With DFT-HSE06, we obtain for Hg2(HF)(OH)2F2 in P21 a calculated least direct gap of 3.01 eV and a calculated band gap with spin-orbit coupling of 2.91 eV. With r2SCAN+rVV10, we obtain for orthorhombic CaPb2MgTe2O12 in Cmm2 a calculated band gap of 0.78 eV. With r2SCAN+rVV10, we obtain for the (112) face of tetragonal LiMg3IrPtGa2 in P-4m2 a work function of 4.12 eV. Calculations on the (111) face of cubic MgPdSn in F-43m with DFT-r2SCAN yield a surface energy of 0.93 J/m2. With DFT-r2SCAN, we obtain for trigonal Ca4Bi2O9 in P-3c1 a density of 5.53 g/cm³, an energy above competing phases of 7 meV/atom and a cohesive energy of 4.82 eV/atom. Calculations on hexagonal Zr3Ti3Pb2B in P-62m with DFT-r2SCAN yield a volume of 19.4 Å³/atom. Calculations on the (010) face of orthorhombic YRu2B2 in Fddd with DFT-r2SCAN yield a surface energy of 2.14 J/m2. With DFT-r2SCAN, we obtain for orthorhombic HfGeSi in Cmcm a density of 9.07 g/cm³, an energy above competing phases of 61 meV/atom, a cohesive energy of 5.48 eV/atom and a states at Fermi level of 0.23 per eV per atom. Calculations on Li3Ag2AuGa6O12 in P-31m with DFT-r2SCAN yield a bulk modulus of 149 GPa. With DFT-r2SCAN, we obtain for Ca2AuC8 in C2/m a volume of 14.2 Å³/atom. Calculations on tetragonal Fe4Ge2B in I4/mcm with DFT-r2SCAN yield a largest atomic moment of 2.46 μB, a magnetisation of 1.32 T, a size of the spin polarisation at Fermi level of 40 % and a lead of parallel spins over the best other order of 22.7 meV per magnetic atom. Calculations on Ag2BeSiSe4 in Pc with r2SCAN+rVV10 yield a bulk modulus of 65 GPa. Calculations on rhombohedral Li5Mn6O16 in R32 with DFT-r2SCAN yield a formation energy of -1.94 eV/atom. With r2SCAN+rVV10, we obtain for monoclinic K2(HCO3)F·H2O in P2_1/m a density of 2.16 g/cm³, an energy above competing phases of -4 meV/atom and a cohesive energy of 4.37 eV/atom. With DFT-r2SCAN, we obtain for trigonal SrTi15C12O6 in P-31m a volume of 11.2 Å³/atom. With DFT-r2SCAN, we obtain for the (21-31) face of rhombohedral Ba6Ca6Mg(CO3)13 in R3 a surface energy of 0.64 J/m2.